C4H9FNO3P (space group P212121) by r2SCAN+rVV10 → shortest H–N distance 1.03 Å, shortest C–H distance 1.09 Å, shortest C–F distance 1.42 Å, shortest C–O distance 1.44 Å, shortest P–O distance 1.50 Å
monoclinic Zn₂PdCl₆ (space group #15) by r2SCAN+rVV10 → electron effective mass mn* (density of states) 9.3 m0, conduction-band effective DOS at 300 K 7.1e+20 per cm³, energy of the next conduction band above the lowest one 0.00 eV, effective hole mass 10 m0, DOS effective mass m*_DOS (holes) 15 m0, effective valence band density of states (300 K) 1.4e+21 per cm³
Sr2RhAg2 (space group C2/m) by r2SCAN → interband part of Im ε(ω) at a photon energy of 3 eV 8.7, interband part of Im ε(ω) at a photon energy of 5 eV 2.8
orthorhombic LaNi₃Pt₂ (space group #65) by r2SCAN → Fermi-level DOS projected onto La 5d orbitals (per eV per La atom) 0.22, Fermi-level DOS projected onto La 4f orbitals (per eV per La atom) 0.047, Fermi-level DOS projected onto Ni 3d orbitals (per eV per Ni atom) 0.78, Fermi-level DOS projected onto Pt 5d orbitals (per eV per Pt atom) 0.33
monoclinic La₆As₃Se₂S (space group #12) by r2SCAN+rVV10 → plasma frequency 3.97 eV, rms band velocity at the Fermi level 6.75 ×10⁵ m/s, ρλ 21.8 ×10⁻¹⁶ Ω m², minimum plasma frequency 3.85 eV, Drude plasma energy (maximum over directions) 4.16 eV, ρλ product along the best axis 20.2 ×10⁻¹⁶ Ω m²
BaPt4Si12 (space group Im-3) by r2SCAN → spectral position of the reflectivity minimum 560 nm, reflectance at the dip 39 %
trigonal AlCrUO₆ (space group #163) by r2SCAN+U → electron effective mass mn* (density of states) 23 m0, conduction-band effective DOS at 300 K 2.8e+21 per cm³, energy of the next same-spin conduction band above the lowest conduction band 0.00 eV, absolute energy difference between the majority- and minority-spin conduction band edges 0.09 eV, effective hole mass 4.9 m0, DOS effective mass m*_DOS (holes) 8.1 m0
orthorhombic Y₂PdCu₃ (space group #25) by r2SCAN → 4d-projected electron count per Y site in the occupied bands 2.1, mean energy of the filled yttrium 4d states measured from the Fermi level -2.47 eV, 4d-projected electron count per Pd site in the occupied bands 9.4, mean energy of the filled palladium 4d states measured from the Fermi level -3.40 eV, 3d-projected electron count per Cu site in the occupied bands 9.7, mean energy of the filled copper 3d states measured from the Fermi level -3.14 eV